According to DFT-PBEsol, post-perovskite CaRuO3 has an isotropic shear modulus μ (Hill approximation) of 86.50 GPa, a Young's modulus (Voigt–Reuss–Hill average) of 223.4 GPa, a highest Gamma-point phonon wavenumber of the calculated cell of 660.3 cm^-1, an isotropic Poisson ratio (VRH) of 0.291, a longitudinal acoustic velocity (polycrystalline average) of 7.151 km s⁻¹ and a v_t (polycrystal) of 3.880 km s⁻¹.

According to DFT-PBEsol, Ge4S2SeTe (Cm, #8) has an isotropic shear modulus μ (Hill approximation) of 32.49 GPa, a Young's modulus (Voigt–Reuss–Hill average) of 79.19 GPa, an isotropic Poisson ratio (VRH) of 0.219, a longitudinal acoustic velocity (polycrystalline average) of 4.106 km s⁻¹ and a v_t (polycrystal) of 2.464 km s⁻¹.

At the PET-OMAD-S (machine-learned potential) level, LiBa2NTe (P4/mmm) shows an isotropic shear modulus μ (Hill approximation) of 33.95 GPa, a Young's modulus (Voigt–Reuss–Hill average) of 79.50 GPa, a c11 of 100.7 GPa, a c12 of 30.55 GPa, a c13 of 7.34 GPa and a c33 of 78.26 GPa.

At the PET-OMAD-S (machine-learned potential) level, Ba2Cu2SSe2 (C2/m, #12) shows an isotropic shear modulus μ (Hill approximation) of 24.13 GPa, a Young's modulus (Voigt–Reuss–Hill average) of 62.23 GPa, an isotropic Poisson ratio (VRH) of 0.289, a longitudinal acoustic velocity (polycrystalline average) of 3.695 km s⁻¹, a v_t (polycrystal) of 2.013 km s⁻¹ and a Debye temperature (elastic) of 233.1 K.